DFT results

tetragonal TiCrCN [P4/mmm, tetragonal] was studied in LAK (remark: not the ground state), where its cell volume per atom equals 10 Å³/atom.
Zn2SSe [Cm] was studied in DFT-PBE, where its cell volume per atom equals 22 Å³/atom.
trigonal W4S3Se5 [P3m1, trigonal] (biaxially strained by +2% in the (0001) plane) was studied in PET-MAD-S 1.6+D3(BJ) (machine-learned potential), where its cell volume per atom equals 20 Å³/atom.
Within PET-OMat-S (machine-learned potential), cubic PdCo3 intermetallic [Pm-3m, cubic] is found to have a cell volume per atom of 12 Å³/atom.